Computed values

compound; space group; case; theory; remark; result
alpha-aluminum(III) oxide; R3̄c; pair made of a substitutional N impurity at the O site and a substitutional Zn impurity at the Al site, charge +1, spin 1/2, about C1 symmetry, nucleus: Al with 5 O at 1.85 to 1.96 Å and 1 N at 1.94 Å, 1.94 Å from the atom with the most spin; hybrid DFT (HSE06); "this charge is never the stable one; the isotropic part lacks core polarization"; "smallest-magnitude principal value of the ²⁷Al hyperfine tensor -11.7 MHz; intermediate-magnitude principal component of A(²⁷Al) -17.3 MHz; largest-magnitude principal component of A(²⁷Al) -17.9 MHz"
4H-carborundum; -; substitutional Rh impurity at the Si site, 4H polytype, charge +1, on the Si site with 4 C at 1.89 to 1.90 Å, atom: C with 3 Si at 1.90 Å and 1 Rh at 1.97 Å, 2.0 Å from the defect; PBEsol ΔSCF on r²SCAN geometries; such values missed their lab check; "ΔEB(C 1s) relative to the same site in the perfect lattice 0.89 eV; C 1s core-level shift with respect to the site-averaged pristine bulk value 0.91 eV"